We ran HSE06 on the Ni_i defect in melt-quenched amorphous O0.6La0.4 (mean over sites) (remark: this method missed its lab check; a learned potential made the glass; only 1 of 5 sites gave a value) and found that its +4 → +3 charge transition level above the valence band top, atoms fixed in the relaxed structure of charge state +4 is 3.57 eV and its vertical (Franck–Condon) +4 → +3 transition level below the CBM is 1.05 eV.